{"compound": "In1 N1 (10-10) surface", "system": "film 9.2 angstroms in thickness", "method": "HSEsol", "electron affinity [eV]": 4.8, "measured": "In1 N1 (P63mc): electron affinity = 5.8 eV (approximate value)"}
{"compound": "In2SeS", "space_group": "R3m", "system": "sheet, 1 layer", "method": "HSE06@PBE", "remark": "doubtful", "electron affinity [eV]": 4.3}